Calculated properties

At the HSE06 on r2SCAN geometries level, an O atom (bonded to 2 Ga and 1 Zn; 3.14 Å from the defect) at an O vacancy holding one H (charge +1; as H on metal; the missing O was bonded to 2 In and 2 Zn; nearest metals Zn at 2.0 Å, Zn at 2.0 Å, In at 2.1 Å, Zn at 3.2 Å and Ga at 3.3 Å) in amorphous InGaZnO4 (cooled at 270 K/ps) (remark: such values missed their lab check; a learned potential made the glass; includes a lasting rearrangement of the glass) shows a quadrupole coupling C_Q of ¹⁷O of 5.69 MHz. According to PBE0-D3(BJ)//ωB97X-D3(BJ), electron-impact polar dissociation of SbO gas to O⁻ + Sb⁺ (remark: not checked against measurements; an atom's spin-orbit lowering may be too small) has a thermochemical threshold energy at 0 K of 11.38 eV. At the r2SCAN ΔSCF on HSE06 geometries level, a Hf atom (bonded to 7 O at 2.03 to 2.20 Å; 5.4 Å into the amorphous HfO2 from the interface) in a stack of HfO2 on Ge(001) (remark: atoms' shifts narrowly missed their lab check; one small model of the interface; the frozen core made Hf's shifts 21% too large in test molecules) shows a core-level Hf 4f binding-energy shift (relative to the mean line inside the amorphous HfO2) of -0.33 eV. According to RPBE//r2SCAN+rVV10, the etch step *WBr2 + *Br → WBr3(g) (the W is an adatom, and takes Br from the terrace) on (110) surface of tungsten carrying 0.9 Br per nm² on the terrace (1.13 nm² cell) (remark: not checked against measurements; the open-shell product is less sure) has an overall barrier (largest rise from any state to a later one, desorption included) of 5.15 eV.